Calculated properties

crystal & space group & system & functional & remark & result \\
\hline
clean Ru(0001) & - & reaction C3H8ClSi* + H2 → SiMe3Cl + H* at a full inhibitor layer of chlorotrimethylsilane (bound by SiMe3Cl → SiC3H8Cl* + ½ H2; 1.9 per nm²), 1.57 nm² supercell & rev-vdW-DF2//r2SCAN+rVV10 & r2SCAN+rVV10 missed its lab check on layers' densities and losses; a barrierless path may exist; a higher saddle may lie on the way; some of the layer's molecules broke further as it was packed; the reference surface relaxed to a lower form; the surface rearranged as it relaxed & transition-state energy (relative to the separated reactants) 0.40 eV \\
hafnia & P2$_{1}$/c, #14 & mode I cleavage on (010), isostructural with baddeleyite, a < b < c, beta = 100 deg, cleavage plane between adjacent O layers 0.08 Å apart in the bulk & r2SCAN & on a k-mesh that may miss the band edges & theoretical band gap (at a rigid opening of 1.05 Å) 3.22 eV; theoretical band gap (at a rigid opening of 1.4 Å) 2.96 eV; theoretical band gap (at a rigid opening of 1.9 Å) 2.68 eV; theoretical band gap (at a rigid opening of 2.6 Å) 2.49 eV; theoretical band gap (at a rigid opening of 3.6 Å) 2.45 eV \\